DFT results

We ran PET-MAD-S 1.6 (machine-learned potential) on Ge2Mg2Se3Te [Cm] and found that its volume per atom is 24 A^3/atom.